Computed values

Formula & Symmetry & Theory & Remark & Result \\
\hline
BaCo2In9 & No. 191 & DFT (r2SCAN) & - & elastic constant (C11) 115 GPa; elastic constant (C12) 48.6 GPa; elastic constant (C13) 36.2 GPa; elastic constant (C33) 104 GPa; elastic constant (C44) 40.1 GPa \\
C6H18Cl2MnN18O4 & P3 & r²SCAN+rVV10 & - & elastic constant (C11) 26.3 GPa; elastic constant (C12) 20.6 GPa; elastic constant (C13) 18.1 GPa; elastic constant (C33) 36.9 GPa; elastic constant (C44) 8.5 GPa; elastic constant (C14) 0.3 GPa \\
Sc3RhGaAl2Sn2 & No. 38 & DFT (r2SCAN) & - & elastic constant (C11) 179 GPa; elastic constant (C12) 60.3 GPa; elastic constant (C13) 60.0 GPa; elastic constant (C22) 158 GPa; elastic constant (C23) 53.5 GPa; elastic constant (C33) 155 GPa \\
Y2TaPd9 & No. 123 & DFT (r2SCAN) & - & elastic constant (C11) 245 GPa; elastic constant (C12) 119 GPa; elastic constant (C13) 118 GPa; elastic constant (C33) 236 GPa; elastic constant (C44) 86.4 GPa; elastic constant (C66) 93.3 GPa \\
C4H12N2O13Sr2 & No. 2 & r²SCAN+rVV10 & - & elastic constant (C11) 25.5 GPa; elastic constant (C12) 17.1 GPa; elastic constant (C13) 17.5 GPa; elastic constant (C22) 42.1 GPa; elastic constant (C23) 14.8 GPa; elastic constant (C33) 43.9 GPa \\
LaAsO3 & P21/m & DFT (r2SCAN) & - & elastic constant (C44) 26.3 GPa; elastic constant (C55) 57.4 GPa; elastic constant (C66) 55.9 GPa; elastic constant (C15) 12.1 GPa; elastic constant (C25) 7.1 GPa; elastic constant (C35) 11.8 GPa \\
PdTeI2 & P-1 & r²SCAN+rVV10 & - & elastic constant (C11) 36.4 GPa; elastic constant (C12) 16.8 GPa; elastic constant (C13) 16.3 GPa; elastic constant (C22) 62.0 GPa; elastic constant (C23) 13.2 GPa; elastic constant (C33) 30.3 GPa \\
K5Pr4Si4O16F & No. 82 & DFT (r2SCAN) & - & elastic constant (C16) -11.9 GPa \\
C8H10CdClN5O2S2 & No. 4 & r²SCAN+rVV10 & - & elastic constant (C11) 30.7 GPa; elastic constant (C12) 20.2 GPa; elastic constant (C13) 14.5 GPa; elastic constant (C22) 36.5 GPa; elastic constant (C23) 11.7 GPa; elastic constant (C33) 26.1 GPa \\
tantalum trisulphide & No. 11 & r²SCAN+rVV10 & - & elastic constant (C46) 24.5 GPa \\
Fe6NiPt5 & No. 71 & DFT (r2SCAN) & - & elastic constant (C11) 269 GPa; elastic constant (C12) 173 GPa; elastic constant (C13) 187 GPa; elastic constant (C22) 310 GPa; elastic constant (C23) 170 GPa; elastic constant (C33) 271 GPa \\
Nd5Ni6In11 & No. 65 & DFT (r2SCAN) & - & elastic constant (C44) 52.3 GPa; elastic constant (C55) 45.1 GPa; elastic constant (C66) 41.2 GPa \\
LaCu2 & P6/mmm & DFT (r2SCAN) & - & elastic constant (C11) 109 GPa; elastic constant (C12) 81.2 GPa; elastic constant (C13) 51.8 GPa; elastic constant (C33) 83.6 GPa; elastic constant (C44) 17.5 GPa \\
Y2V2O7 & P-1 & r²SCAN+U & - & elastic constant (C11) 163 GPa; elastic constant (C12) 95.3 GPa; elastic constant (C13) 89.0 GPa; elastic constant (C22) 196 GPa; elastic constant (C23) 78.0 GPa; elastic constant (C33) 163 GPa \\
Al2Se2S & C2/m & r²SCAN+rVV10 & - & elastic constant (C46) -0.3 GPa \\
Y4AuS2 & No. 63 & DFT (r2SCAN) & - & elastic constant (C44) 32.8 GPa; elastic constant (C55) 46.8 GPa; elastic constant (C66) 65.8 GPa \\
Rh4SiP & R-3m & DFT (r2SCAN) & - & elastic constant (C11) 327 GPa; elastic constant (C12) 168 GPa; elastic constant (C13) 210 GPa; elastic constant (C33) 291 GPa; elastic constant (C44) 124 GPa; elastic constant (C14) 61.9 GPa \\
Hf4Mn3Rh & No. 10 & DFT (r2SCAN) & - & elastic constant (C46) -4.9 GPa \\
SmZnGa & No. 194 & DFT (r2SCAN) & - & elastic constant (C11) 176 GPa; elastic constant (C12) 38.0 GPa; elastic constant (C13) 47.0 GPa; elastic constant (C33) 97.6 GPa; elastic constant (C44) 66.8 GPa \\
KNaTe & Pnma & r²SCAN+rVV10 & - & elastic constant (C44) 16.1 GPa; elastic constant (C55) 11.4 GPa; elastic constant (C66) 13.8 GPa \\
Tm2Cr2C3 & No. 12 & DFT (r2SCAN) & - & elastic constant (C44) 64.9 GPa; elastic constant (C55) 95.7 GPa; elastic constant (C66) 104 GPa; elastic constant (C15) -33.2 GPa; elastic constant (C25) 10.8 GPa; elastic constant (C35) 26.0 GPa \\
Al5P3Se3 & No. 25 & DFT (r2SCAN) & - & elastic constant (C11) 132 GPa; elastic constant (C12) 16.7 GPa; elastic constant (C13) 42.7 GPa; elastic constant (C22) 121 GPa; elastic constant (C23) 40.6 GPa; elastic constant (C33) 92.8 GPa \\
SrBiCuTe3 & No. 11 & r²SCAN+rVV10 & - & elastic constant (C46) 0.9 GPa \\
Sr2BiAlO6 & No. 14 & DFT (r2SCAN) & - & elastic constant (C11) 269 GPa; elastic constant (C12) 82.6 GPa; elastic constant (C13) 124 GPa; elastic constant (C22) 271 GPa; elastic constant (C23) 92.8 GPa; elastic constant (C33) 237 GPa \\
Na3Cr(PO4)2 & No. 12 & r²SCAN+U & - & elastic constant (C44) 37.4 GPa; elastic constant (C55) 53.2 GPa; elastic constant (C66) 58.5 GPa; elastic constant (C15) 1.1 GPa; elastic constant (C25) 17.6 GPa; elastic constant (C35) 6.3 GPa \\
Rh2FeSn & Fm-3m & DFT (r2SCAN) & elastically unstable & elastic constant (C11) 184 GPa; elastic constant (C12) 200 GPa; elastic constant (C44) 92.5 GPa \\
Ti2VC2 & C2/m & DFT (r2SCAN) & - & elastic constant (C46) -6.7 GPa \\
TiSn2Se6 & No. 12 & r²SCAN+rVV10 & - & elastic constant (C44) 21.5 GPa; elastic constant (C55) 27.2 GPa; elastic constant (C66) 23.8 GPa; elastic constant (C15) 14.3 GPa; elastic constant (C25) 8.2 GPa; elastic constant (C35) 22.0 GPa \\
Ca2Au3Ga & No. 8 & DFT (r2SCAN) & - & elastic constant (C44) 19.6 GPa; elastic constant (C55) 25.3 GPa; elastic constant (C66) 25.5 GPa; elastic constant (C15) 7.5 GPa; elastic constant (C25) 17.9 GPa; elastic constant (C35) 6.5 GPa \\
C3H6NNaO4 & No. 14 & r²SCAN+rVV10 & - & elastic constant (C11) 49.9 GPa; elastic constant (C12) 17.8 GPa; elastic constant (C13) 11.2 GPa; elastic constant (C22) 94.3 GPa; elastic constant (C23) 7.6 GPa; elastic constant (C33) 36.9 GPa \\
NiPtAs4 & No. 14 & DFT (r2SCAN) & - & elastic constant (C44) 66.8 GPa; elastic constant (C55) 69.2 GPa; elastic constant (C66) 70.9 GPa; elastic constant (C15) 6.6 GPa; elastic constant (C25) -3.5 GPa; elastic constant (C35) -6.4 GPa \\
Ba3Al2Te6 & No. 15 & r²SCAN+rVV10 & - & elastic constant (C11) 60.7 GPa; elastic constant (C12) 10.6 GPa; elastic constant (C13) 12.2 GPa; elastic constant (C22) 51.3 GPa; elastic constant (C23) 20.8 GPa; elastic constant (C33) 36.6 GPa \\